Computed values

With r²SCAN+rVV10, we obtain for a neutral In atom on Ga's site in clean GaAs(001)-c(4×4)β, strained by +3.0% in its plane (1.35 nm² cell) a mean length of the In atom's bonds to the host (in the third atomic layer) of 2.68 Å, a mean length of the In atom's bonds to the host (in the fifth atomic layer) of 2.62 Å, a mean length of the In atom's bonds to the host (in the seventh atomic layer) of 2.62 Å and a mean length of the In atom's bonds to the host (in the ninth atomic layer) of 2.62 Å.